PET-OMat-S (machine-learned potential) gives Y2Co2In in Immm a lowest optical-branch frequency at the BZ center (negative for an imaginary mode) of 110.3 1/cm.